triclinic Cs$_4$In$_4$As$_3$P in P1; PBEsol (remark: doubtful); hole effective mass (harmonic mean over directions): 1.381 mₑ
rhombohedral AgCSe$_3$ in R$\bar{3}$c; r²SCAN; average volume per atom: 22 Å^3/atom
monoclinic Mg$_2$ZnHgTe$_4$ in Pm; PET-MAD-S 1.6 (machine-learned potential); average volume per atom: 33 Å^3/atom
A-lanthanum oxide, +3.6% shear strain between [0001] and [1-100]; WC (remark: doubtful); hole effective mass (harmonic mean over directions): 1.545 mₑ